CaF2-type NiSi<sub>2</sub> was studied in SevenNet-l3i5 (machine-learned potential), where its shear modulus (Hill average) equals 17.16 GPa, its Young's modulus (Hill average) equals 49.65 GPa, its elastic constant C11 equals 169.8 GPa, its elastic constant C12 equals 147.6 GPa and its elastic constant C44 equals 22.98 GPa. L12-ordered CoPd<sub>3</sub> (cell parameters taken from Pd<sub>3</sub>Ir) was studied in SevenNet-l3i5 (machine-learned potential), where its shear modulus (Hill average) equals 56.98 GPa, its Young's modulus (Hill average) equals 152.8 GPa, its elastic constant C11 equals 202.1 GPa, its elastic constant C12 equals 139.1 GPa, its elastic constant C44 equals 84.74 GPa and its Poisson's ratio (Hill average) equals 0.341. monoclinic Fe<sub>2</sub>PdPt (No. 12) was studied in EAM (force field), where its shear modulus (Hill average) equals 53.48 GPa, its Young's modulus (Hill average) equals 146.6 GPa, its Poisson's ratio (Hill average) equals 0.371, its longitudinal speed of sound in a polycrystal equals 4.422 km/s, its transverse speed of sound in a polycrystal equals 2.003 km/s and its elastic Debye temperature equals 286.9 K. zinc-blende AlAs (F-43m) was studied in GFN1-xTB (tight binding), where its shear modulus (Hill average) equals 27.53 GPa, its Young's modulus (Hill average) equals 72.61 GPa, its elastic constant C11 equals 89.77 GPa, its elastic constant C12 equals 55.34 GPa, its elastic constant C44 equals 37.71 GPa and its Poisson's ratio (Hill average) equals 0.319. When it is measured, the shear modulus is 42.4 GPa, the Young's modulus is 116 GPa, the C11 is 119 GPa (zincblende, 298 K), the C12 is 57.2 GPa (zinc blende, 300 K), the C44 is 57.2 GPa (zinc blende, 300 K) and the Poisson's ratio is 0.26 (zincblende).